crystal, symmetry, method, net magnetization [Bohr magnetons per atom]
Ni2K5O6, Immm, r2SCAN, 0.2
Sr2ThHfO6, R3, PBE0, 0.0